Calculated properties

r2SCAN+rVV10 gives Sr₅As₄ in Cmce a second-order elastic constant C11 of 88.3 GPa, a second-order elastic constant C12 of 19.1 GPa, a second-order elastic constant C13 of 20.2 GPa, a second-order elastic constant C22 of 89.7 GPa, a second-order elastic constant C23 of 24.0 GPa and a second-order elastic constant C33 of 87.4 GPa.

r2SCAN+U predicts that V₂O₄B in P2₁/c has a second-order elastic constant C11 of 212 GPa, a second-order elastic constant C12 of 120 GPa, a second-order elastic constant C13 of 104 GPa, a second-order elastic constant C22 of 260 GPa, a second-order elastic constant C23 of 144 GPa and a second-order elastic constant C33 of 379 GPa.

r²SCAN gives Zn₄AgCu in P4/mmm a second-order elastic constant C11 of 131 GPa, a second-order elastic constant C12 of 97.9 GPa, a second-order elastic constant C13 of 110 GPa, a second-order elastic constant C33 of 110 GPa, a second-order elastic constant C44 of 78.9 GPa and a second-order elastic constant C66 of 75.5 GPa.

r²SCAN gives Ir₅RhB₄ in C2/m a second-order elastic constant C44 of 108 GPa, a second-order elastic constant C55 of 100 GPa, a second-order elastic constant C66 of 154 GPa, a second-order elastic constant C15 of 79.5 GPa, a second-order elastic constant C25 of 8.5 GPa and a second-order elastic constant C35 of -76.0 GPa.